DFT results

| Formula | Space group | Case | Theory | Calculated bandgap energy [eV] |
|---|---|---|---|---|
| TiCu4 | Pnma | (001) surface, 19.2 Å film | HSE06 | 0.00 |
| Sc2Au2Zn3 | - | (100) surface slab, roughly 9 angstroms thick, using the ordered phase's crystallographic axes, outermost gold atoms replaced by platinum | HISS | 0.00 |
| MgNiO3 | R-3 | (0001) face, 9.0 Å thick | GW (G0W0@r2SCAN) | 3.41 |
| Ru2Pt3 | R-3m | (10-11) surface, 9.4 Å film | HSE06 | 0.00 |
| Ti3Al7 | C2/m | (110) face, 11.2 Å thick | HSE06 | 0.00 |
| Sb2TeSeBr2 | Pm | - | rVV10 | 0.64 |
| CoSI | C2/m | two-dimensional crystal, 2-layer-thick film | evGW0@r2SCAN | 1.81 |
| Fe2Rh8Zn2SnPb3 | I4/mmm | - | PBEsol+DMFT | 0.00 |